DFT results

With r²SCAN, we obtain for ordered In₀.₅Ga₀.₅As₀.₂₅P₀.₇₅ (R3m) a cell volume per atom of 23.8 A^3/atom.